Simulation summary

At the r2SCAN meta-GGA level, a pair made of the H interstitial and P substituting for Si (H_{i}–P_{Si}) in quartz (silicon(IV) oxide) [P3_221, trigonal] (charge 0, C1 symmetry, local vibrational mode: the 5th highest of 6, mainly a stretch of O-P, in a phonon gap) (remark: its lab check passed, but had no case like this) shows a harmonic wavenumber ν̃ of 957 cm⁻¹.
According to rev-vdW-DF2, the band of the Ge-H stretch of GeH bonded to three Si (one mode per cell) at the reacting site before the step Cl* + H* → HCl(g) (at the two atoms of one dimer (Si-Cl and Ge-H)) on otherwise clean Si(001)-2×1 (2.4 nm² cell) has a band position (harmonic approximation) of 1987 cm⁻¹.
According to HSE06 at r²SCAN's lattice, a pair made of Sr substituting for Hf and S substituting for O (Sr_{Hf}–S_{O}) in monoclinic hafnium(IV) oxide (charge +4, at a 3-fold site of O, C1 symmetry, local vibrational mode: the 2nd highest of 3, mainly a stretch of O-S) (remark: its lab check passed, but had no case like this) has a harmonic wavenumber ν̃ of 948 cm⁻¹.
According to r²SCAN+rVV10, the band of the symmetric C-H stretch of CH3 bonded to Si (3 modes per cell) at the reacting site after the step O-H* + SiMe3(NMe2) → O-SiMe3* + HNMe2 on a-Al2O3 with 7.2 surface OH sites per nm² (1.1 nm² cell) (remark: such values missed their lab check in r2SCAN+rVV10; one small patch, and a learned potential made the glass; the product may have lower forms) has a harmonic vibrational frequency (intensity-weighted average) of 3002 cm⁻¹, a ν_anh (Morse estimate) of 2874 cm⁻¹ and a harmonic vibrational frequency upon H-to-D isotopic substitution of 2156 cm⁻¹.
At the r²SCAN+rVV10 level, a gain peak (mostly the bend of NH bonded to two Si) in the infrared difference spectrum (after less before, reacting groups only, field normal to the surface, 20 cm-1 line width) of the step N-H* + Hf(NMe2)4 → N-Hf(NMe2)3* + HNMe2 on β-Si3N4(0001) with 6.0 NH2 and 6.0 NH per nm² (1.5 nm² cell) (remark: such values missed their lab check in r2SCAN+rVV10; the product may have lower forms) shows a band position (harmonic approximation) of 1158 cm⁻¹.
At the RPBE at r²SCAN's lattice level, Mg on Si's site next to Si on C's site in 4H-SiC [P63mc] (4H polytype, charge 0, C3v symmetry, local vibrational mode: the highest of 2, mostly of atoms other than the defect's Mg, 2-fold degenerate, in a phonon gap) (remark: its lab check passed, but had no case like this) shows a harmonic wavenumber ν̃ of 689 cm⁻¹.